First-principles data

[DFT-r2SCAN] C54 TiSi2 with Co substituted on Ti sites at the (113) twin boundary, 1 solute atom per 0.72 nm², axes chosen with a < b < c (remark: not checked against measurements): solute binding energy at the most stable site relative to a substitutional site in bulk TiSi2, negative if bound = -1.83 eV
[DFT-r2SCAN] P-for-Si substitutional defect at the coincidence heterointerface between C54 TiSi2(001) and bcc Ta(110), one solute atom every 1.18 nm², tantalum strained 1.6% and 0.2% to fit a 6:15 ratio of surface cells at 10.7° rotation, in the setting with a shortest and c longest (remark: not checked against measurements; an idealized interface, with no sites tried inside the Ta): solute binding energy at the most stable site relative to a substitutional site in bulk TiSi2, negative if bound = -0.32 eV